Computed values

W (Im-3m), randomly distributed Nb_W substitutional defects, 12.0 defects per 100 lattice sites
functional: PBEsol
typical nearest-neighbor distance d(Nb–Nb): 2.96 angstrom
typical shortest Nb–W distance for each Nb atom: 2.73 angstrom
typical nearest-neighbor distance d(W–W): 2.71 angstrom